| compound | case | theory | remark | result |
|---|---|---|---|---|
| N2 adsorbed on bare rutile-phase TiO2(110) | coverage 0.87 per nm², intact | rev-vdW-DF2//r²SCAN+rVV10 | depends on the slab's thickness | adsorption energy (negative if bound) -0.31 eV |
| In_Si defect near the interface between amorphous SiO2 and the amorphous InGaZnO4 beneath it | 2.1 Å into the amorphous SiO2 from interface 1, at a site bonded to 4 O | r²SCAN | one site in one model; shallow levels aren't counted; includes a wider rearrangement of the stack; its depth differs with its charge | stable charge with the Fermi level at the VBM of amorphous InGaZnO4 1 e; stable charge with the Fermi level at the CBM of amorphous InGaZnO4 -1 e |